Computed values

formula, space group, method, result
ordered Hg₀.₅Cd₀.₅S, "Pna2₁, no. 33", r2SCAN+rVV10, Hg phonon band center 56 cm^-1; Cd phonon band center 98 cm^-1; S phonon band center 245 cm^-1
AlCu₇, "Fm3̄m, no. 225", r2SCAN meta-GGA, Cu phonon band center 164 cm^-1; Al phonon band center 281 cm^-1